Computed values

Within r2SCAN meta-GGA, Ni incorporated on the Al sublattice (NiAl) in B3 AlAs (charge q = 0, 2S = 3) is found to have a shortest Ni–As distance around Ni (×4) of 2.37 Å and a stretching force constant between nickel and each of its 4 nearest arsenic atoms of 4.8 eV/Å².